Formula & Symmetry & Case & Theory & Remark & Isotropic hyperfine parameter a for ³³S [MHz] & Uniaxial hyperfine constant (A∥ − a)/2 of sulfur-33 [MHz] \\
\hline
wurtzite AlN & P63mc & Li on Al's site next to S on N's site, charge +2, spin 3/2, about C3v symmetry, nucleus: S with 3 Al at 2.27 Å and 1 Li at 2.30 Å, part of the defect, 2.98 Å from the atom with the most spin & r²SCAN on HSE06 geometries & the ground state is unsure; the isotropic part lacks core polarization & 27.7 & 2.94 \\